CoSi2 (No. 225), isolated [100] nanowire with a diameter of 0.85 nm, made, wire stoichiometry Co8Si16, 24 atoms in the 1D unit cell by r²SCAN (remark: not checked against measurements; magnetic here, unlike the bulk, perhaps spuriously) → energy per atom relative to the bulk crystal at 0 K 0.811 eV/atom, excess energy per unit nominal surface area at 0 K 2.20 J/m2
Rh (Fm-3m), free-standing 1.35 nm thick (110) film, 10 atomic layers by r²SCAN (remark: not checked against measurements; magnetic here, unlike the bulk, perhaps spuriously) → energy per atom relative to the bulk crystal at 0 K 0.330 eV/atom, excess energy per unit nominal surface area at 0 K 2.59 J/m2
MoSi2 (No. 139), isolated [110] nanowire with a diameter of 1.65 nm, made, wire stoichiometry Mo24Si48, 72 atoms in the 1D unit cell by PBEsol on rescaled r2SCAN geometries (remark: not checked against measurements) → energy per atom relative to the bulk crystal at 0 K 0.535 eV/atom, excess energy per unit nominal surface area at 0 K 2.65 J/m2
Mo2N (No. 141), isolated [100] nanowire with a diameter of 0.46 nm, made, wire stoichiometry Mo4N2, 6 atoms in the 1D unit cell by RPBE on rescaled r2SCAN geometries (remark: not checked against measurements; run without spin, though it may be magnetic) → energy per atom relative to the bulk crystal at 0 K 1.263 eV/atom, excess energy per unit nominal surface area at 0 K 1.93 J/m2
NbP (I41md), free-standing 0.5 nm thick (100) film, 3 atomic layers by r²SCAN (remark: not checked against measurements; magnetic here, unlike the bulk, perhaps spuriously) → energy per atom relative to the bulk crystal at 0 K 1.105 eV/atom, excess energy per unit nominal surface area at 0 K 2.76 J/m2
AlRu (No. 221), freestanding 0.21-nm-thick (110)-oriented thin film, 1-atomic-layer slab by RPBE on rescaled r2SCAN geometries (remark: not checked against measurements) → energy per atom relative to the bulk crystal at 0 K 1.636 eV/atom, excess energy per unit nominal surface area at 0 K 2.03 J/m2
Ir (Fm-3m), free-standing 2.32 nm thick (110) film, 17 atomic layers by r²SCAN (remark: not checked against measurements) → energy per atom relative to the bulk crystal at 0 K 0.241 eV/atom, excess energy per unit nominal surface area at 0 K 3.12 J/m2
RhSi (No. 62), freestanding 0.31-nm-thick (010)-oriented thin film, 2-atomic-layer-thick film by PBEsol on rescaled r2SCAN geometries (remark: not checked against measurements) → energy per atom relative to the bulk crystal at 0 K 0.972 eV/atom, excess energy per unit nominal surface area at 0 K 1.78 J/m2
AlPt (No. 198), isolated [100] nanowire with a diameter of 0.87 nm, made, wire stoichiometry Al10Pt10, 20 atoms in the 1D unit cell by PBEsol on rescaled r2SCAN geometries (remark: not checked against measurements) → energy per atom relative to the bulk crystal at 0 K 0.820 eV/atom, excess energy per unit nominal surface area at 0 K 1.98 J/m2
Pt (No. 225), freestanding 2.94-nm-thick (100)-oriented thin film, 15-atomic-layer-thick film by GGA-PBEsol (remark: not checked against measurements) → energy per atom relative to the bulk crystal at 0 K 0.143 eV/atom, excess energy per unit nominal surface area at 0 K 2.24 J/m2
Al (Fm-3m), free-standing 1.13 nm thick (110) film, 8 atomic layers by r²SCAN (remark: not checked against measurements) → energy per atom relative to the bulk crystal at 0 K 0.194 eV/atom, excess energy per unit nominal surface area at 0 K 1.11 J/m2
Os (No. 194), isolated [2-1-10] nanowire with a diameter of 1.23 nm, made, 23 atoms per period by RPBE on rescaled r2SCAN geometries (remark: not checked against measurements) → energy per atom relative to the bulk crystal at 0 K 0.945 eV/atom, excess energy per unit nominal surface area at 0 K 3.25 J/m2
AlCo (No. 221), freestanding 0.41-nm-thick (111)-oriented thin film, atomic layers: 5, termination: Al on both faces by r2SCAN on rescaled PBEsol geometries (remark: not checked against measurements) → energy per atom relative to the bulk crystal at 0 K (excess atoms referenced to Al metal) 0.748 eV/atom, 0 K surface excess energy per nominal area with a metallic Al reservoir for off-stoichiometric atoms 2.17 J/m2
TiSi2 (No. 70), freestanding 0.43-nm-thick (001)-oriented thin film, 2-atomic-layer slab, axes chosen so that a < b < c by PBEsol on rescaled r2SCAN geometries (remark: not checked against measurements) → energy per atom relative to the bulk crystal at 0 K 0.844 eV/atom, excess energy per unit nominal surface area at 0 K 2.08 J/m2
NbAs (I41md), free-standing 0.61 nm diameter [110] nanowire, 8 atoms per repeat, as Nb4As4 by r²SCAN (remark: not checked against measurements; partly reconstructed from the ideal cut) → energy per atom relative to the bulk crystal at 0 K 0.682 eV/atom, excess energy per unit nominal surface area at 0 K 0.93 J/m2
WC (No. 187), isolated [0001] nanowire with a diameter of 0.61 nm, made, wire stoichiometry W4C4, 8 atoms in the 1D unit cell by RPBE on rescaled r2SCAN geometries (remark: not checked against measurements; partly reconstructed from the ideal cut) → energy per atom relative to the bulk crystal at 0 K 1.286 eV/atom, excess energy per unit nominal surface area at 0 K 2.98 J/m2
AlTi (No. 123), isolated [110] nanowire with a diameter of 0.47 nm, made, indices of the four-atom cell, 3 atoms per repeat, as Al2Ti by r²SCAN (remark: not checked against measurements; the relaxation wasn't fully converged; magnetic here, unlike the bulk, perhaps spuriously) → energy per atom relative to the bulk crystal at 0 K (excess atoms referenced to Al metal) 1.638 eV/atom, 0 K surface excess energy per nominal area with a metallic Al reservoir for off-stoichiometric atoms 1.91 J/m2
TaN (No. 187), freestanding 1.01-nm-thick (0001)-oriented thin film, atomic layers: 7, termination: Ta on both faces by PBEsol on rescaled r2SCAN geometries (remark: not checked against measurements) → energy per atom relative to the bulk crystal at 0 K (excess atoms referenced to Ta metal) 0.450 eV/atom, 0 K surface excess energy per nominal area with a metallic Ta reservoir for off-stoichiometric atoms 3.41 J/m2
RhAl (Pm-3m), free-standing 0.98 nm diameter [110] nanowire, 24 atoms per repeat, as Al12Rh12 by r²SCAN (remark: not checked against measurements) → energy per atom relative to the bulk crystal at 0 K 0.843 eV/atom, excess energy per unit nominal surface area at 0 K 2.50 J/m2
PtSi (No. 62), isolated [100] nanowire with a diameter of 0.64 nm, made, wire stoichiometry Pt6Si6, 12 atoms in the 1D unit cell by RPBE on rescaled r2SCAN geometries (remark: not checked against measurements; partly reconstructed from the ideal cut) → energy per atom relative to the bulk crystal at 0 K 0.696 eV/atom, excess energy per unit nominal surface area at 0 K 1.16 J/m2
Au (No. 225), freestanding 0.24-nm-thick (111)-oriented thin film, 1-atomic-layer slab by RPBE on rescaled r2SCAN geometries (remark: not checked against measurements) → energy per atom relative to the bulk crystal at 0 K 0.309 eV/atom, excess energy per unit nominal surface area at 0 K 0.32 J/m2
Nb (No. 229), isolated [110] nanowire with a diameter of 0.45 nm, made, 4 atoms per period by r²SCAN (remark: not checked against measurements; magnetic here, unlike the bulk, perhaps spuriously) → energy per atom relative to the bulk crystal at 0 K 2.583 eV/atom, excess energy per unit nominal surface area at 0 K 2.52 J/m2
Mo (Im-3m), free-standing 1.64 nm diameter [111] nanowire, 37 atoms per repeat by PBEsol on rescaled r2SCAN geometries (remark: not checked against measurements) → energy per atom relative to the bulk crystal at 0 K 0.771 eV/atom, excess energy per unit nominal surface area at 0 K 3.29 J/m2
Al2Cu (No. 140), isolated [100] nanowire with a diameter of 1.35 nm, made, wire stoichiometry Al40Cu20, 60 atoms in the 1D unit cell by r²SCAN (remark: not checked against measurements; partly reconstructed from the ideal cut) → energy per atom relative to the bulk crystal at 0 K 0.394 eV/atom, excess energy per unit nominal surface area at 0 K 1.49 J/m2